Simulation summary

Within r²SCAN+rVV10, Li4MnZr2Br12 (No. 65) is found to have a cell volume per atom of 25.3 Å³/atom.
La2MnRhO6 (No. 12) was studied in r2SCAN, where its cell volume per atom equals 12.2 Å³/atom.
Within r2SCAN, AuPbBi (F-43m) is found to have a cell volume per atom of 28.7 Å³/atom.
Within r2SCAN, GaB2P3O12 (No. 82) is found to have a cell volume per atom of 11.6 Å³/atom.
Within r2SCAN, V2OsSi (Ama2) is found to have a cell volume per atom of 12.9 Å³/atom.
Within r2SCAN, Tl2AgCuS2 (No. 49) is found to have a cell volume per atom of 22.7 Å³/atom.
Nb2VRu (No. 123) was studied in PBE, where its cell volume per atom equals 15.8 Å³/atom.
RbNa2AlH6 (No. 146) was studied in PBEsol, where its cell volume per atom equals 12.7 Å³/atom.
Within r2SCAN, LaC (No. 139) is found to have a cell volume per atom of 20.5 Å³/atom.
CoBe2Al (No. 139) was studied in r2SCAN, where its cell volume per atom equals 9.9 Å³/atom.
CsNbWO6 (Imma) was studied in HSE06, where its cell volume per atom equals 15.5 Å³/atom.
Within r2SCAN, SrSn3 (No. 194) is found to have a cell volume per atom of 29.7 Å³/atom.
Na5AlS4 (No. 111) was studied in HSE06, where its cell volume per atom equals 25.4 Å³/atom.
Within r2SCAN, ScAsS (P4/nmm) is found to have a cell volume per atom of 18.2 Å³/atom.
NbSCl (P-3m1) was studied in r²SCAN+D4, where its cell volume per atom equals 19.8 Å³/atom.
Within r2SCAN, MgTi5Sb2O16 (No. 65) is found to have a cell volume per atom of 10.7 Å³/atom.